First-principles data

According to r²SCAN, Mg1 Sb2 Zr6 (space group P-62m, no. 189) has an avg. Bader vol. (Mg) of 6.5 Å³, an avg. Bader vol. (Zr) of 22.1 Å³ and an avg. Bader vol. (Sb) of 31.9 Å³.
At the r²SCAN level, B2 Gd2 Ge1 O8 (space group Pbcn, no. 60) shows an avg. Bader vol. (Gd) of 14.1 Å³, an avg. Bader vol. (Ge) of 7.5 Å³, an avg. Bader vol. (B) of 1.2 Å³ and an avg. Bader vol. (O) of 12.7 Å³.
At the r²SCAN level, Ca2 Ga3 Ir2 Sn1 (space group Cm, no. 8) shows an avg. Bader vol. (Ca) of 13.7 Å³, an avg. Bader vol. (Ir) of 26.2 Å³, an avg. Bader vol. (Ga) of 18.6 Å³ and an avg. Bader vol. (Sn) of 24.6 Å³.
According to r2SCAN+U, Tl2Fe(SO4)2·6H2O (space group P21/c, no. 14) has an avg. Bader vol. (Tl) of 31.1 Å³, an avg. Bader vol. (Fe) of 9.9 Å³, an avg. Bader vol. (H) of 1.7 Å³, an avg. Bader vol. (S) of 3.6 Å³ and an avg. Bader vol. (O) of 17.1 Å³.
At the r²SCAN level, Mo2Pd9Cu (space group P4/mmm) shows an avg. Bader vol. (Mo) of 13.5 Å³, an avg. Bader vol. (Pd) of 15.3 Å³ and an avg. Bader vol. (Cu) of 11.9 Å³.
According to r²SCAN, Au2 Nb1 Pd1 (space group P4/mmm, no. 123) has an avg. Bader vol. (Nb) of 14.1 Å³, an avg. Bader vol. (Pd) of 15.6 Å³ and an avg. Bader vol. (Au) of 18.6 Å³.
At the r2SCAN+U level, Mg2MnNbO6 (space group P1) shows an avg. Bader vol. (Mg) of 4.7 Å³, an avg. Bader vol. (Mn) of 8.1 Å³, an avg. Bader vol. (Nb) of 9.0 Å³ and an avg. Bader vol. (O) of 13.3 Å³.
According to r²SCAN, Ge2 Mg4 Pt1 Rh1 (space group P-6m2, no. 187) has an avg. Bader vol. (Mg) of 6.5 Å³, an avg. Bader vol. (Rh) of 33.9 Å³, an avg. Bader vol. (Pt) of 34.8 Å³ and an avg. Bader vol. (Ge) of 22.4 Å³.
According to r²SCAN, Co2 Ge1 La1 P1 (space group I4mm, no. 107) has an avg. Bader vol. (La) of 20.4 Å³, an avg. Bader vol. (Co) of 12.7 Å³, an avg. Bader vol. (Ge) of 18.1 Å³ and an avg. Bader vol. (P) of 17.9 Å³.
According to r2SCAN+rVV10, C13H17ClN2O3S (space group P-1, no. 2) has an avg. Bader vol. (C) of 8.6 Å³, an avg. Bader vol. (H) of 5.7 Å³, an avg. Bader vol. (O) of 14.6 Å³, an avg. Bader vol. (N) of 12.8 Å³, an avg. Bader vol. (S) of 29.0 Å³ and an avg. Bader vol. (Cl) of 30.4 Å³.
According to r2SCAN+rVV10, K4ICl3 (space group Cmmm) has an avg. Bader vol. (K) of 21.9 Å³, an avg. Bader vol. (I) of 56.2 Å³ and an avg. Bader vol. (Cl) of 41.1 Å³.
At the r²SCAN level, Ce1 Ni1 P1 (space group P63/mmc, no. 194) shows an avg. Bader vol. (Ce) of 19.4 Å³, an avg. Bader vol. (Ni) of 14.7 Å³ and an avg. Bader vol. (P) of 19.8 Å³.
At the r²SCAN level, Pd5SbSe (space group P4/mmm) shows an avg. Bader vol. (Pd) of 16.7 Å³, an avg. Bader vol. (Sb) of 17.7 Å³ and an avg. Bader vol. (Se) of 16.8 Å³.
According to r²SCAN, Bi1 O6 Rh1 Te1 (space group P-31c, no. 163) has an avg. Bader vol. (Bi) of 17.8 Å³, an avg. Bader vol. (Rh) of 11.9 Å³, an avg. Bader vol. (Te) of 8.9 Å³ and an avg. Bader vol. (O) of 13.3 Å³.
According to r²SCAN, Ag1 Ga3 Sr2 (space group Pmm2, no. 25) has an avg. Bader vol. (Sr) of 20.6 Å³, an avg. Bader vol. (Ag) of 30.2 Å³ and an avg. Bader vol. (Ga) of 28.1 Å³.
According to r2SCAN+rVV10, BaAl2Sb2 (space group R-3m) has an avg. Bader vol. (Ba) of 29.1 Å³, an avg. Bader vol. (Al) of 13.4 Å³ and an avg. Bader vol. (Sb) of 48.0 Å³.
At the r2SCAN+rVV10 level, C2H12N6O8S2Zn (space group I-42d, no. 122) shows an avg. Bader vol. (Zn) of 10.3 Å³, an avg. Bader vol. (C) of 4.5 Å³, an avg. Bader vol. (O) of 16.0 Å³, an avg. Bader vol. (N) of 17.3 Å³, an avg. Bader vol. (H) of 2.8 Å³ and an avg. Bader vol. (S) of 3.5 Å³.
According to r2SCAN+rVV10, Cs1 Mo1 Rb1 S2 Se1 (space group C2/m, no. 12) has an avg. Bader vol. (Cs) of 39.0 Å³, an avg. Bader vol. (Rb) of 28.9 Å³, an avg. Bader vol. (Mo) of 16.8 Å³, an avg. Bader vol. (Se) of 43.6 Å³ and an avg. Bader vol. (S) of 34.9 Å³.
According to r²SCAN, Al2 La2 Zn15 (space group R-3m, no. 166) has an avg. Bader vol. (La) of 22.2 Å³, an avg. Bader vol. (Zn) of 15.8 Å³ and an avg. Bader vol. (Al) of 14.8 Å³.
According to r²SCAN, Hf5 Ru6 Zr1 (space group Cmmm, no. 65) has an avg. Bader vol. (Hf) of 12.9 Å³, an avg. Bader vol. (Zr) of 12.7 Å³ and an avg. Bader vol. (Ru) of 21.0 Å³.
At the r²SCAN level, Al3 Ir4 Mg1 (space group P4/mmm, no. 123) shows an avg. Bader vol. (Mg) of 4.5 Å³, an avg. Bader vol. (Ir) of 22.9 Å³ and an avg. Bader vol. (Al) of 4.3 Å³.
According to r²SCAN, Cr1 Nb1 Ti1 (space group Imma, no. 74) has an avg. Bader vol. (Ti) of 12.4 Å³, an avg. Bader vol. (Nb) of 20.1 Å³ and an avg. Bader vol. (Cr) of 16.7 Å³.
At the r²SCAN level, Ce2 N6 Ta1 U1 (space group P21/c, no. 14) shows an avg. Bader vol. (Ce) of 16.9 Å³, an avg. Bader vol. (U) of 14.3 Å³, an avg. Bader vol. (Ta) of 9.8 Å³ and an avg. Bader vol. (N) of 13.1 Å³.
At the r2SCAN+rVV10 level, N1 P2 Pd1 Sr6 (space group P21/c, no. 14) shows an avg. Bader vol. (Sr) of 21.8 Å³, an avg. Bader vol. (Pd) of 43.9 Å³, an avg. Bader vol. (P) of 44.9 Å³ and an avg. Bader vol. (N) of 23.0 Å³.
According to r2SCAN+rVV10, NiTi4Te8 (space group C2/m) has an avg. Bader vol. (Ni) of 12.8 Å³, an avg. Bader vol. (Ti) of 11.0 Å³ and an avg. Bader vol. (Te) of 32.6 Å³.
At the r²SCAN level, TiMo2Ga2 (space group P4/mbm) shows an avg. Bader vol. (Ti) of 11.0 Å³, an avg. Bader vol. (Mo) of 18.0 Å³ and an avg. Bader vol. (Ga) of 14.8 Å³.
At the r²SCAN level, Lu1 Sn2 Zn1 (space group P4/nmm, no. 129) shows an avg. Bader vol. (Lu) of 16.2 Å³, an avg. Bader vol. (Zn) of 17.4 Å³ and an avg. Bader vol. (Sn) of 27.7 Å³.
At the r²SCAN level, BaIr4Ge6 (space group I-42m) shows an avg. Bader vol. (Ba) of 21.9 Å³, an avg. Bader vol. (Ir) of 20.4 Å³ and an avg. Bader vol. (Ge) of 16.8 Å³.
According to r²SCAN, Ni5RhCu2 (space group Immm) has an avg. Bader vol. (Ni) of 10.8 Å³, an avg. Bader vol. (Rh) of 14.4 Å³ and an avg. Bader vol. (Cu) of 10.7 Å³.
According to r²SCAN, Sc2Ni3Ga5 (space group Cmc21) has an avg. Bader vol. (Sc) of 11.0 Å³, an avg. Bader vol. (Ni) of 15.6 Å³ and an avg. Bader vol. (Ga) of 16.0 Å³.
At the r2SCAN+rVV10 level, Al4 Sn1 Te7 (space group Pmn21, no. 31) shows an avg. Bader vol. (Al) of 8.5 Å³, an avg. Bader vol. (Sn) of 36.3 Å³ and an avg. Bader vol. (Te) of 47.7 Å³.
At the r²SCAN level, Au5 Ba2 In3 (space group Ibam, no. 72) shows an avg. Bader vol. (Ba) of 26.9 Å³, an avg. Bader vol. (Au) of 28.0 Å³ and an avg. Bader vol. (In) of 21.4 Å³.